Simulation summary

## amorphous oxide of In and Ga in the atomic ratio 1:2, Ga atom (bonded to 4 O; 3.04 Å from the defect) at an O vacancy holding two H (charge 0; as two H on metals; the missing O was bonded to 2 In and 1 Ga; nearest metals Ga at 1.9 Å, Ga at 2.7 Å, In at 2.9 Å, Ga at 3.2 Å and In at 3.3 Å)
HSE06 on r2SCAN geometries results
remark: such values missed their lab check; a learned potential made the glass
quadrupole interaction constant C_Q of the ⁷¹Ga nucleus: -15.3 MHz

## amorphous In-Ga oxide (In:Ga = 1:5), Ga atom (bonded to 4 O; 2.90 Å from the defect) at interstitial H (charge -1; as a hydroxyl; nearest metals Ga at 2.5 Å, In at 2.7 Å, Ga at 2.7 Å, Ga at 2.9 Å and Ga at 2.9 Å)
HSE06 on r2SCAN geometries results
remark: such values missed their lab check; a learned potential made the glass; metals trap two of the electrons, and in HSE06 such forms are almost never as stable as charge +1
quadrupole interaction constant C_Q of the ⁷¹Ga nucleus: 16.1 MHz

## amorphous mixed oxide of indium, gallium and zinc in the atomic proportions 1:4:1, Ga atom (bonded to 4 O; 2.69 Å from the defect) at an O vacancy holding one H (charge -1; as H on metal; the missing O was bonded to 2 Ga and 1 Zn; nearest metals Ga at 1.5 Å, Ga at 1.5 Å, Zn at 2.1 Å, Zn at 3.5 Å and Zn at 3.6 Å)
HSE06 on r2SCAN geometries results
remark: such values missed their lab check; a learned potential made the glass; metals trap two of the electrons, and in HSE06 such forms are almost never as stable as charge +1
quadrupole interaction constant C_Q of the ⁷¹Ga nucleus: 22.5 MHz

## amorphous oxide of Ga and Zn in the atomic ratio 5:1, Ga atom (bonded to 4 O; 2.46 Å from the defect) at an O vacancy with two H 2.7 and 4.2 Å away (charge +2; as one H on metal and a hydroxyl; the missing O was bonded to 3 Ga; the metals nearest to the vacant site are Ga at 2.0 Å, Ga at 2.1 Å, Ga at 2.4 Å, Ga at 2.8 Å and Ga at 3.4 Å)
r2SCAN results
remark: such values missed their lab check; a learned potential made the glass; the sign means little, as η is near 1
quadrupole interaction constant C_Q of the ⁷¹Ga nucleus: -17.0 MHz
electric field gradient asymmetry parameter: 0.97